First-principles data

Al substituting on the W site at the (211) twin interface in C11b-type WSi<sub>2</sub>, 1 solute atom per 0.85 nm²
functional: DFT (PBEsol)
remark: not checked against measurements
segregation energy at the most stable site, relative to a substitutional site in bulk WSi<sub>2</sub> (negative = favorable segregation): -1.45 eV